First-principles data

compound, space group, case, theory, remark, result
VMoS₄, #6, -, rVV10, -, density of states within about 0.2 eV of the Fermi level 0.560 states/eV per atom
Zr2TiAl, Fm-3m, -, PBEsol+SOC, -, "density of states within about 0.2 eV of the Fermi level 1.278 states/eV per atom; largest spin moment on one atom 0.895 μB; largest orbital moment on one atom, in size 0.013 μB"
Ca₂AuGa₃, #8, -0.8% uniaxial strain along [001], PBEsol, -, "density of states within about 0.2 eV of the Fermi level 0.401 states/eV per atom; energy relative to the unstrained cell 0.254 meV/atom; uniaxial stress, positive in tension -0.670 GPa"
Hf₃Sn, #221, -, HSE06, -, density of states within about 0.2 eV of the Fermi level 0.526 states/eV per atom; mean Fermi velocity 3.861 10⁵ m/s
Ag₂Cu₂InSn, #107, on the lattice of Pd2Cu2InSn, r2SCAN, -, density of states within about 0.2 eV of the Fermi level 0.282 states/eV per atom
Co₂WSi₆, #21, -, r2SCAN, -, density of states within about 0.2 eV of the Fermi level 0.704 states/eV per atom
L11 PtAg, #166, -, PBEsol, -, density of states within about 0.2 eV of the Fermi level 0.394 states/eV per atom; mean Fermi velocity 8.534 10⁵ m/s
MgNbRuNi, #216, -, HSE06, -, density of states within about 0.2 eV of the Fermi level 0.682 states/eV per atom; mean Fermi velocity 4.112 10⁵ m/s
ScAuGe, #186, +1% uniaxial strain along [11-20], r2SCAN, -, "density of states within about 0.2 eV of the Fermi level 0.313 states/eV per atom; energy relative to the unstrained cell 0.730 meV/atom; uniaxial stress, positive in tension 1.256 GPa"
PdNi2Sn4, R-3m, at 16 GPa, HSE12, -, density of states within about 0.2 eV of the Fermi level 0.223 states/eV per atom
ZrFeRhGa, #216, +1.5% biaxial strain in the (001) plane, r2SCAN, -, "density of states within about 0.2 eV of the Fermi level 0.104 states/eV per atom; energy relative to the unstrained cell 6.847 meV/atom; mean in-plane stress, positive in tension 4.952 GPa"
BeCu₂GeTe₄, #121, -, mBEEF, -, density of states within about 0.2 eV of the Fermi level 0.109 states/eV per atom
HfTaN₂, #141, -, r2SCAN, -, density of states within about 0.2 eV of the Fermi level 0.377 states/eV per atom
Ca₂Pt₃Cu, #166, -, r2SCAN, -, "density of states within about 0.2 eV of the Fermi level 0.518 states/eV per atom; Drude plasma energy (mean over directions) 4.452 eV; Drude plasma energy (in the basal plane) 4.592 eV; Drude plasma energy (along c) 4.157 eV; resistivity times mean free path, ρλ (mean over directions) 14.04 10⁻¹⁶ Ω m²; resistivity times mean free path, ρλ (in the basal plane) 13.39 10⁻¹⁶ Ω m²"
LaPdNiP2, I-4m2, -, HSE06, -, density of states within about 0.2 eV of the Fermi level 0.258 states/eV per atom; shear modulus (Hill average) 67.65 GPa; Young's modulus (Hill average) 174.8 GPa; elastic constant C11 210.0 GPa; elastic constant C12 97.13 GPa; elastic constant C13 104.3 GPa
LaInAlGe2, P3m1, -, PBEsol, -, "density of states within about 0.2 eV of the Fermi level 0.397 states/eV per atom; Drude plasma energy (mean over directions) 3.899 eV; Drude plasma energy (in the basal plane) 4.652 eV; Drude plasma energy (along c) 1.521 eV; resistivity times mean free path, ρλ (mean over directions) 21.25 10⁻¹⁶ Ω m²; resistivity times mean free path, ρλ (in the basal plane) 15.33 10⁻¹⁶ Ω m²"
Mg3Sc2Os, P4/mmm, -, PBEsol, -, density of states within about 0.2 eV of the Fermi level 0.419 states/eV per atom; shear modulus (Hill average) 35.91 GPa; Young's modulus (Hill average) 89.64 GPa; elastic constant C11 147.0 GPa; elastic constant C12 30.09 GPa; elastic constant C13 43.80 GPa
LaPtAsO, #129, -, mBEEF, -, density of states within about 0.2 eV of the Fermi level 0.338 states/eV per atom
Pt₃TeSSe₄, #156, -, HSEsol, -, density of states within about 0.2 eV of the Fermi level 0.129 states/eV per atom
SrPtGe₃, #107, -, HISS, -, density of states within about 0.2 eV of the Fermi level 0.270 states/eV per atom
Cs2NaCdF6, Fm-3m, +3.6% biaxial strain in the (001) plane, r2SCAN, -, "density of states within about 0.2 eV of the Fermi level 0.879 states/eV per atom; energy relative to the unstrained cell 9.126 meV/atom; mean in-plane stress, positive in tension 2.127 GPa"
Ba2TaSnO6, P4/mmm, -, WC, -, density of states within about 0.2 eV of the Fermi level 0.110 states/eV per atom
Ir₂PdZn₄, #139, -, r2SCAN, -, density of states within about 0.2 eV of the Fermi level 0.192 states/eV per atom
Ni₂CuAl₄, #139, on the lattice of Ni2CuZn4, LDA, -, density of states within about 0.2 eV of the Fermi level 0.327 states/eV per atom; largest spin moment on one atom 0.000 μB
AgMnSe2, I-42d, -, BEEF-vdW, not the ground state, density of states within about 0.2 eV of the Fermi level 0.974 states/eV per atom; largest spin moment on one atom 3.713 μB
PbSiGe2, C2/m, +3% uniaxial strain along [010], AM05, -, density of states within about 0.2 eV of the Fermi level 0.076 states/eV per atom
MoWO₅, #107, -, r2SCAN, -, density of states within about 0.2 eV of the Fermi level 0.389 states/eV per atom; shear modulus (Hill average) 52.21 GPa; Young's modulus (Hill average) 141.0 GPa; elastic constant C11 319.2 GPa; elastic constant C12 181.7 GPa; elastic constant C13 109.4 GPa
Hf₄N, #221, -, WC, -, density of states within about 0.2 eV of the Fermi level 0.880 states/eV per atom
YMnSi, #129, -, optB88-vdW, -, density of states within about 0.2 eV of the Fermi level 0.842 states/eV per atom; spin polarisation near the Fermi level -38.21 %; largest spin moment on one atom 1.959 μB
Nb₂H, #12, -, N12, -, density of states within about 0.2 eV of the Fermi level 0.577 states/eV per atom; mean Fermi velocity 4.885 10⁵ m/s
Ti₄Zn, #139, +1.2% biaxial strain in the (100) plane, PBEsol, -, "density of states within about 0.2 eV of the Fermi level 1.191 states/eV per atom; energy relative to the unstrained cell 2.398 meV/atom; mean in-plane stress, positive in tension 2.051 GPa"
SrRu2Ga3, P6/mmm, on the lattice of CaRu2Ga3, PBEsol, -, "density of states within about 0.2 eV of the Fermi level 0.844 states/eV per atom; Drude plasma energy (mean over directions) 3.829 eV; Drude plasma energy (in the basal plane) 2.687 eV; Drude plasma energy (along c) 5.435 eV; resistivity times mean free path, ρλ (mean over directions) 15.07 10⁻¹⁶ Ω m²; resistivity times mean free path, ρλ (in the basal plane) 22.21 10⁻¹⁶ Ω m²"